DFT results

- amorphous In-Ga-Zn oxide (In:Ga:Zn = 2:1:2), In atom (bonded to 5 O; 3.99 Å from the defect) at an O vacancy (charge +2; the missing O was bonded to 1 In and 3 Zn; nearest metals Zn at 1.9 Å, Zn at 2.4 Å, Zn at 2.4 Å, In at 2.6 Å and Zn at 3.1 Å): DFT (r2SCAN) (remark: such values missed their lab check, which had only other elements; a learned potential made the glass) ¹¹⁵In C_Q 372 MHz, asymmetry ηQ of the quadrupole coupling tensor 0.68
- amorphous multicomponent oxide with In, Ga and Zn cations in a mole ratio of 2:1:1, In atom (bonded to 6 O; 3.91 Å from the defect) at an O vacancy holding one H (charge -1; as H on metal; the missing O was bonded to 1 In, 1 Ga and 1 Zn; nearest metals Ga at 1.5 Å, In at 1.8 Å, Zn at 2.1 Å, In at 3.6 Å and In at 3.6 Å): DFT (r2SCAN) (remark: such values missed their lab check, which had only other elements; a learned potential made the glass; it may ionize in a larger cell; metals trap two of the electrons, and in HSE06 such forms are almost never as stable as charge +1) ¹¹⁵In C_Q -106 MHz, asymmetry ηQ of the quadrupole coupling tensor 0.61